DFT results

monoclinic Ba2 O7 Si2 Zn1 [C2/c, monoclinic] by HSE06 hybrid DFT => optical permittivity ε_opt 2.88, refractive index (RI) 1.70, double refraction 0.023, reflectance R (hν < Eg) 0.067, electronic part of the polarisability (αel) 16.4 Å³ per formula unit
monoclinic Sc2Se3 (scandium(III) selenide) [P2_1/m, monoclinic], at 600 K by r2SCAN+rVV10 => median heat-carrier MFP 20 nm, median speed of heat-carrying phonons 2.3 km/s, median relaxation time of heat-carrying phonons 7.6 ps
monoclinic F4 H1 K1 O1 Te1 [P2_1, monoclinic], n-type carriers by r2SCAN + SOC => Seebeck coefficient S at T = 300 K and doping concentration 1e+18 cm⁻³ -561 μV K⁻¹, Seebeck coefficient S at T = 300 K and doping concentration 1e+19 cm⁻³ -364 μV K⁻¹, Seebeck coefficient S at T = 300 K and doping concentration 1e+20 cm⁻³ -178 μV K⁻¹, Seebeck coefficient S at T = 300 K and doping concentration 1e+21 cm⁻³ -58 μV K⁻¹
monoclinic B2 Li3 O6 Sc1 [P2_1/c, monoclinic], n-type carriers by r2SCAN + SOC => Seebeck coefficient S at T = 300 K and doping concentration 1e+18 cm⁻³ -643 μV K⁻¹, Seebeck coefficient S at T = 300 K and doping concentration 1e+19 cm⁻³ -445 μV K⁻¹, Seebeck coefficient S at T = 300 K and doping concentration 1e+20 cm⁻³ -257 μV K⁻¹, Seebeck coefficient S at T = 300 K and doping concentration 1e+21 cm⁻³ -101 μV K⁻¹